First-principles data

WN (space group Pm-3m, No. 221), Br bound to the W vacancy, V_W-trapped Br, 3 W/7 N coordination, host N relaxed away from lattice sites, V_W formation counted, referenced to Br₂(g) and pure W by r2SCAN (remark: not checked against measurements) → solution energy E_sol excluding zero-point energy 4.72 eV, dissolution energy including zero-point vibrational energy 4.75 eV
MoC (space group P-6m2, No. 187), Ga_C defect, chemical-potential range limited by precipitation of the pure elements or by vacancies forming spontaneously, without other compounds as competing phases by optB86b-vdW on r2SCAN geometries (remark: not checked against measurements) → Ga impurity formation energy in the Mo-rich limit, referenced to bulk Ga 4.38 eV, Ga impurity formation energy in the C-rich limit, referenced to bulk Ga 4.83 eV
low-k organosilicate glass (SiCOH) with a 1:1 CH3:Si ratio (Si₂₂C₂₂O₃₃H₆₆ supercell), one NO molecule, site of lowest insertion energy in one supercell, nearest atom of the unperturbed glass 2.64 Å from its center, tightest contact N–H 2.49 Å by r2SCAN on r2SCAN+rVV10 geometries (remark: not checked against measurements; the glass is a bond-switching model; the search can miss sites where the gas takes an electron or reacts) → insertion energy (from the gas phase, negative when bound) -0.09 eV
Nb₂N (space group P-31m, No. 162), Os_N defect, energetically preferred site among the inequivalent ones by optB86b-vdW on r2SCAN geometries (remark: not checked against measurements) → E_sol(Os) vs. bulk Os and N₂ 7.61 eV
NbAl₃ (space group I4/mmm, No. 139), Bᵢ defect, most favorable position, B surrounded by 4 Al and 2 Nb atoms, supplied by B₂H₆ decomposition with H₂ evolution by r2SCAN (remark: not checked against measurements) → solution energy E_sol excluding zero-point energy 1.79 eV, dissolution energy including zero-point vibrational energy 1.47 eV
ScAl (space group Pm-3m, No. 221), Fe_Al defect, chemical-potential range limited by precipitation of the pure elements or by vacancies forming spontaneously, without other compounds as competing phases by r2SCAN (remark: not checked against measurements) → Fe impurity formation energy in the Sc-rich limit, referenced to bulk Fe -0.35 eV, Fe impurity formation energy in the Al-rich limit, referenced to bulk Fe 0.64 eV
excess Ag atom in non-crystalline ZrSiO₄, q = +2, midgap Fermi level, mean over the most stable site in each supercell by r2SCAN+rVV10 on r2SCAN geometries (remark: not checked against measurements; a learned potential made the glass) → insertion energy relative to bulk Ag 2.36 eV, dissolution energy with respect to a free Ag atom -0.81 eV
Ni₂Si (space group Pnma, No. 62), Bi_Ni defect, energetically preferred site among the inequivalent ones by optB86b-vdW on r2SCAN geometries (remark: not checked against measurements) → defect formation energy of dissolved Bi, chemical potentials fixed by bulk Bi and bulk Ni 5.36 eV
RhSi (space group Pnma), Al on Rh's site by optB86b-vdW on r2SCAN geometries (remark: not checked against measurements) → defect formation energy of dissolved Al, chemical potentials fixed by bulk Al and bulk Rh 1.59 eV
IrSi (space group Pnma), I trapped at a vacancy of Ir, I next to 6 Si and 4 Ir, including the vacancy's formation, I taken from I2 gas, removed Ir referred to the pure element by r2SCAN (remark: not checked against measurements) → solution energy E_sol excluding zero-point energy 5.64 eV, dissolution energy including zero-point vibrational energy 5.66 eV
Ta₄N₅ (space group I4/m, No. 87), Ge_Ta defect by optB86b-vdW on r2SCAN geometries (remark: not checked against measurements) → defect formation energy of dissolved Ge, chemical potentials fixed by bulk Ge and bulk Ta 4.61 eV
amorphous SiOₓ with x = 1.5 (modelled as Si44O66), one Ar atom, at one cell's lowest site, centred 3.36 Å from the nearest atom of the undisturbed glass, closest contact Ar to O 3.38 Å by rev-vdW-DF2 on r2SCAN+rVV10 geometries (remark: not checked against measurements; the glass is a bond-switching model) → insertion energy (from the gas phase, negative when bound) -0.28 eV
excess Rh atom in non-crystalline Al₃O₃N, q = +3, midgap Fermi level, mean over the most stable site in each supercell by r2SCAN (remark: not checked against measurements; a learned potential made the glass; the glass settled further in some cells) → insertion energy relative to bulk Rh 5.46 eV, dissolution energy with respect to a free Rh atom 0.06 eV
WC (space group P-6m2, No. 187), Nᵢ defect, minimum-energy N_C kick-out configuration, N adjacent to 1 C, C host atoms displaced from lattice sites, N from N₂ gas by PBEsol on rescaled r2SCAN geometries (remark: not checked against measurements) → solution energy E_sol excluding zero-point energy 3.73 eV, solution energy including r2SCAN zero-point energy 3.82 eV
NbC (space group Fm-3m), Ag on Nb's site by RPBE on r2SCAN geometries (remark: not checked against measurements; the ideal crystal is unstable in this method) → defect formation energy of dissolved Ag, chemical potentials fixed by bulk Ag and bulk Nb 5.81 eV
TiAl (space group P4/mmm, No. 123), Br bound to the Ti vacancy, Br neighboring 4 Ti and 8 Al, vacancy creation included, reference states: Br₂(g) for added Br, elemental titanium for removed Ti by r2SCAN (remark: not checked against measurements; run without spin, though r2SCAN would give the crystal moments) → solution energy E_sol excluding zero-point energy 2.32 eV, dissolution energy including zero-point vibrational energy 2.33 eV
IrO₂ (space group P4₂/mnm, No. 136), I bound to the O vacancy, I neighbouring 4 Ir and 6 O, vacancy creation included, I from HI precursor giving off H₂, O removed to its elemental phase by PBEsol on rescaled r2SCAN geometries (remark: not checked against measurements) → solution energy E_sol excluding zero-point energy 7.21 eV, solution energy including r2SCAN zero-point energy 7.25 eV
OsAl (space group Pm-3m, No. 221), Co_Al defect by r2SCAN (remark: not checked against measurements) → defect formation energy of dissolved Co, chemical potentials fixed by bulk Co and bulk Al 1.59 eV
Au (space group Fm-3m, No. 225), F–vacancy complex, F coordinated by 12 Au, vacancy formation energy included, F from HF releasing H₂ by r2SCAN (remark: not checked against measurements; it has a very soft mode at the vacancy, so its vibrations are rough) → dissolution energy including zero-point vibrational energy 1.59 eV
MoSi₂ (space group I4/mmm, No. 139), Mn_Si defect, chemical-potential range limited by precipitation of the pure elements or by vacancies forming spontaneously, without other compounds as competing phases by r2SCAN (remark: not checked against measurements; may not be converged with the cell's size) → Mn impurity formation energy in the Mo-rich limit, referenced to bulk Mn 0.60 eV, Mn impurity formation energy in the Si-rich limit, referenced to bulk Mn 1.31 eV
TiB₂ (space group P6/mmm, No. 191), Reᵢ defect by optB86b-vdW on r2SCAN geometries (remark: not checked against measurements; may not be converged with the cell's size; it pushes an atom of B off its site) → heat of solution of Re from bulk rhenium 12.72 eV
TiSi (space group Pnma, No. 62), Reᵢ defect by optB86b-vdW on r2SCAN geometries (remark: not checked against measurements; it pushes an atom of Si off its site) → heat of solution of Re from bulk rhenium 4.94 eV
an extra Ti atom in amorphous Al2O3, charge +1, Fermi level at mid-gap, mean over cells' lowest sites by HSE06 on r2SCAN geometries (remark: not checked against measurements; a learned potential made the glass; charge or spin leaves the guest in some cells; an electronic state is unsure) → dissolution energy with respect to a free Ti atom -4.36 eV
an extra Ru atom in amorphous La2Hf2O7, charge +4, Fermi level at mid-gap, mean over cells' lowest sites by DD-PBE0 on r2SCAN geometries (remark: not checked against measurements; a learned potential made the glass) → dissolution energy with respect to a free Ru atom -2.09 eV